1. In2GeSe4 (C2/m), holes: HSE06+SOC Seebeck coefficient at 600 K (doping 1e+18 per cm³) 488 μV/K, Seebeck coefficient at 600 K (doping 1e+19 per cm³) 391 μV/K, Seebeck coefficient at 600 K (doping 1e+20 per cm³) 206 μV/K, Seebeck coefficient at 600 K (doping 1e+21 per cm³) 78 μV/K
2. lisiguangite (BiCuPtS₃), electron carriers: r²SCAN+SOC (remark: The undoped crystal's own electrons and holes change the coefficient by 10 μV/K or more up to 10¹⁹ per cm³ at 600 K and up to 10²⁰ at 900 K, and the second set's often at heavier doping and lower temperature too. Those values hang on the gap, and on giving electrons and holes the same relaxation time. r2SCAN usually makes a gap too narrow. HSE06 gives these bands a gap of 0.96 eV) Seebeck coefficient at 300 K (doping 1e+18 per cm³) -486 μV/K, Seebeck coefficient at 300 K (doping 1e+19 per cm³) -290 μV/K, Seebeck coefficient at 300 K (doping 1e+20 per cm³) -118 μV/K, Seebeck coefficient at 300 K (doping 1e+21 per cm³) -62 μV/K
3. ordered ZnSiAs₀.₅P₁.₅ (No. 5): DFT-r2SCAN highest mode slope 7.2 cm-1/GPa, highest mode Gruneisen parameter 1.33, least Gruneisen parameter of modes from 50 cm-1 -0.7, bulk modulus 89 GPa
4. Ga₄SnS₇ (No. 7), electron carriers: r²SCAN+SOC highest power factor over relaxation time (with a coefficient of at least 100 microvolt per K, 300 K) 4.4 ×10¹⁰ W/(m K² s)
5. marcasite-type osmium diphosphide: DFT-r2SCAN highest phonon frequency 538 cm-1, mean phonon frequency 304 cm-1, Debye temperature of the mean phonon frequency 584 K, widest phonon gap 9 cm-1, zero point energy 56.6 meV/atom, isochoric specific heat at 298 K 0.244 J/(g K)
6. Ba₂SrMoO₆ (No. 12), electron carriers: r²SCAN+SOC Seebeck coefficient at 900 K (doping 1e+18 per cm³) -733 μV/K, Seebeck coefficient at 900 K (doping 1e+19 per cm³) -535 μV/K, Seebeck coefficient at 900 K (doping 1e+20 per cm³) -339 μV/K, Seebeck coefficient at 900 K (doping 1e+21 per cm³) -153 μV/K
7. MgNiAl4O8 (R3m): r²SCAN+U and HSE06 static dielectric constant 8.4
8. YAgTeS (No. 166): r²SCAN+rVV10 highest phonon frequency 314 cm-1, highest longitudinal phonon frequency at gamma 308 cm-1, mean phonon frequency 136 cm-1, Debye temperature of the mean phonon frequency 262 K, widest phonon gap 27 cm-1, zero point energy 25.4 meV/atom
9. Ge₃SeS₂ (No. 11), electron carriers: r²SCAN+SOC (remark: The undoped crystal's own electrons and holes change the coefficient by 10 μV/K or more up to 10¹⁹ per cm³ at 900 K, and the second set's often at heavier doping and lower temperature too. Those values hang on the gap, and on giving electrons and holes the same relaxation time. r2SCAN usually makes a gap too narrow. HSE06 gives these bands a gap of 0.88 eV) Seebeck coefficient at 300 K (doping 1e+18 per cm³) -385 μV/K, Seebeck coefficient at 300 K (doping 1e+19 per cm³) -200 μV/K, Seebeck coefficient at 300 K (doping 1e+20 per cm³) -77 μV/K, Seebeck coefficient at 300 K (doping 1e+21 per cm³) -60 μV/K
10. fluorite-type PtIn₂: DFT-r2SCAN plasma energy 8.0 eV, root mean square Fermi speed 1.20 ×10⁶ m/s, coupling weighted logarithmic mean phonon energy 10 meV, coupling weighted root mean square phonon energy 13 meV, lambda times mean square phonon energy 55 meV², phonon energy below which half of lambda lies 12 meV
11. InMoO₄ (No. 65), at 600 K: r²SCAN+U lattice thermal conductivity (a) 6.6 W/(m K), lattice thermal conductivity (b) 4.3 W/(m K), lattice thermal conductivity (c) 12 W/(m K)
12. CdGaSbSe (No. 160), electron carriers: HSE06+SOC highest power factor over relaxation time (300 K) 1.0 ×10¹⁰ W/(m K² s), highest power factor over relaxation time (600 K) 4.0 ×10¹⁰ W/(m K² s), highest power factor over relaxation time (900 K) 14 ×10¹⁰ W/(m K² s)
13. ordered Sr₀.₅Ca₀.₅P (No. 189): r²SCAN and r²SCAN+rVV10 (remark: signs depend on the cell's orientation) electrons' part of the Pockels coefficient (r11) -0.38 pm/V
14. Cu₂Pt(NH₃)₂(CN)₆ (No. 164): r²SCAN+rVV10 (remark: without LO-TO splitting) highest zone-center phonon 3561 cm⁻¹
15. Sr₃YIrO₆ (No. 167): DFT-r2SCAN Frohlich coupling (hole) 5.0, Frohlich coupling (electron) 3.9
16. Nb₂Cr₃Al (No. 166): DFT-r2SCAN resistivity at 300 K (a) 18 μΩ cm, resistivity at 300 K (c) 22 μΩ cm
17. Mn₂ZrGe₄O₁₂ (No. 125), at 300 K: r²SCAN+U lattice thermal conductivity within one 100 nm grain (a) 2.6 W/(m K), lattice thermal conductivity within one 100 nm grain (b) 2.6 W/(m K), lattice thermal conductivity within one 100 nm grain (c) 3.4 W/(m K)
18. PtGeSe (No. 29): DFT-r2SCAN powder d 52.0 pm/V, largest d with pump and harmonic polarised alike 115 pm/V, Miller ratio 0.009 pm/V
19. Sc₂MgGe₂ (No. 127): DFT-r2SCAN plasma energy 2.8 eV, root mean square Fermi speed 0.45 ×10⁶ m/s, coupling weighted logarithmic mean phonon energy 21 meV, coupling weighted root mean square phonon energy 24 meV, lambda times mean square phonon energy 100 meV², phonon energy below which half of lambda lies 23 meV
20. TlPrTe₂ (No. 166), electron carriers: r²SCAN+SOC (remark: The undoped crystal's own electrons and holes change the coefficient by 10 μV/K or more up to 10¹⁸ per cm³ at 600 K and up to 10¹⁹ at 900 K, and the second set's often at heavier doping and lower temperature too. Those values hang on the gap, and on giving electrons and holes the same relaxation time. r2SCAN usually makes a gap too narrow. In the DFT code and without spin-orbit coupling, HSE06 gives these bands a gap of 0.95 eV) Seebeck coefficient at 300 K (doping 1e+18 per cm³) -586 μV/K, Seebeck coefficient at 300 K (doping 1e+19 per cm³) -389 μV/K, Seebeck coefficient at 300 K (doping 1e+20 per cm³) -201 μV/K, Seebeck coefficient at 300 K (doping 1e+21 per cm³) -60 μV/K
21. NaYTiO4 (Pbcm), electrons: HSE06+SOC Seebeck coefficient at 300 K (doping 1e+18 per cm³) -563 μV/K, Seebeck coefficient at 300 K (doping 1e+19 per cm³) -365 μV/K, Seebeck coefficient at 300 K (doping 1e+20 per cm³) -171 μV/K, Seebeck coefficient at 300 K (doping 1e+21 per cm³) -28 μV/K
22. cesium aluminum hydride (CsAlH₄) (No. 62): DFT-r2SCAN (remark: without LO-TO splitting) highest zone-center phonon 1806 cm⁻¹
23. Zr3AlN (Cmcm): DFT-r2SCAN resistivity rise at 300 K 0.39 % per K, resistivity at 77 K 3.8 μΩ cm, resistivity of 8nm wire along best of three axes at 300 K 22 μΩ cm, current weighted mean free path at 300 K 5.1 nm, Drude lifetime at 300 K 11 fs, electronic thermal conductivity by Wiedemann Franz at 300 K 23 W/(m K)
24. Sr₂ScAlS₅ (No. 36), at 600 K: DFT-r2SCAN lattice thermal conductivity 1.3 W/(m K), isotopically pure lattice thermal conductivity 1.3 W/(m K), lattice thermal conductivity in 100 nm grains 1.1 W/(m K), lattice thermal diffusivity 0.74 mm²/s, isochoric heat capacity 1.76 MJ/(m³ K), heat capacity weighted anharmonic linewidth percent of frequency 3.9